Simulation summary

We ran DFT-HSE06 on Ca6HfSe8 (space group Fm-3m) and found that its mh* (harmonic average over directions) is 0.515 m_e.
We ran rSCAN on Zn2SnSiP4 (space group #5) and found that its mh* (harmonic average over directions) is 0.266 m_e.
When the francium sodium lithium telluride Fr4NaLi3Te4 (space group #121) is calculated with DFT-PBEsol, the mh* (harmonic average over directions) is 0.741 m_e and the ΔH_mix relative to FrNaTe (P4/nmm) and FrLiTe (P4/nmm) is 8.485 meV per atom.
When Ga4AlBAs4Sb2 (space group #8) is calculated with DFT-r2SCAN, the mh* (harmonic average over directions) is 0.132 m_e, the G_Hill is 48.16 GPa, the isotropic Young's modulus in the Voigt–Reuss–Hill (VRH) scheme is 118.1 GPa, the ΔH_mix relative to Ga2BAs2Sb (Imm2) and Ga2AlAs2Sb (Imm2) is 19.30 meV per atom, the polycrystalline Poisson's ratio ν (Hill average) is 0.226 and the calculated Vickers hardness (empirical relation) is 7.273 GPa.
When RbLiWO4 (space group I-4) is calculated with DFT-r2SCAN (remark: doubtful), the mh* (harmonic average over directions) is 4.598 m_e.
When BaRa3Te4 (space group Pm-3m) is calculated with DFT-PBEsol, the mh* (harmonic average over directions) is 0.367 m_e, the G_Hill is 16.43 GPa, the isotropic Young's modulus in the Voigt–Reuss–Hill (VRH) scheme is 41.80 GPa, the maximum zone-centre vibrational frequency of the computational cell is 92.95 cm⁻¹, the ΔH_mix relative to RaTe (Fm-3m) and BaTe (Fm-3m) is 5.194 meV per atom and the polycrystalline Poisson's ratio ν (Hill average) is 0.272.
We ran DFT (LDA) on In3Al2PAs4 (space group #44) and found that its mh* (harmonic average over directions) is 0.083 m_e.
We ran SG4 on BaSr2TaN3 (space group Amm2) (remark: doubtful) and found that its mh* (harmonic average over directions) is 1.129 m_e.
When MgZnAg4Si2S8 (space group #38) is calculated with DFT (LDA) (remark: doubtful), the mh* (harmonic average over directions) is 1.018 m_e.
When the lanthanum indium scandium oxide LaIn2ScO6 (space group #1) is calculated with DFT-r2SCAN (remark: doubtful), the mh* (harmonic average over directions) is 3.853 m_e.
When ZrSnPtSe5S (space group #8) is calculated with r2SCAN+rVV10, the mh* (harmonic average over directions) is 0.463 m_e and the ΔH_mix relative to ZrSnPtS6 (Cm) and ZrSnPtSe6 (Cm) is 2.718 meV per atom.
We ran GAM on AcGaF6 (space group R-3m) (remark: doubtful) and found that its mh* (harmonic average over directions) is 2.765 m_e.